Simulation summary

Task: estimate the DFT (r2SCAN) result for a (112̄1)-oriented surface of Cu1 La3 S7 Si1 (space group P6₃).
Answer: specific surface energy 0.77 J m⁻²